DFT results

With r²SCAN, we obtain for V6IrRh3 (Amm2) a ΔHf of -0.32 eV/atom.
Calculations on the (100) surface of Pb2CdS3 (Imm2) (8.4 Å film) with HSE06 yield an electron affinity χ of 3.24 eV.
With PET-OMat-S (machine-learned potential), we obtain for Ti5Ni7 (P-3m1) a frequency of the lowest Γ-point optical mode (negative values denote imaginary frequencies) of 76.83 1/cm.
Calculations on the U2W (100) surface (I4/mmm) (5.1 Å thick) with PBEsol+D3(BJ) yield a γ_surf of 3.72 J m-2.
With HSEsol, we obtain for a slab model of the (110) surface of MgC2 (thickness ~14 Å, Si replacing the outermost C atoms) an electron affinity χ of 3.63 eV.
Calculations on YNi3AlTl (Imma) with r²SCAN yield an avg. distance from Tl to its 8 NNs of 2.672 Å.
Calculations on MgTl2SiTe4 (I-42m) with WC (remark: doubtful: it includes the strain energy of another functional's geometry) yield a ΔHf of -0.34 eV/atom.
Calculations on BaCuCoF6 (C2) with HISS yield a calculated energy band gap of 3.94 eV.